Computed values

According to LDA, SrPtAs (P63/mmc) has a density of states within about 0.4 eV of the Fermi level of 0.542 states/eV per atom.
According to r2SCAN, CuAgPdSn (No. 4) (superlattice with a 2 + 2 repeat) has a density of states within about 0.4 eV of the Fermi level of 0.327 states/eV per atom.